Calculated properties

PBEsol predicts that Zr replacing Nb (7-fold site) in Nb$_{2}$B$_{3}$ in #63 (doped with 12.5% zirconium) has a DOS within ~0.4 eV of E$_{F}$ of 0.278 states/eV per atom.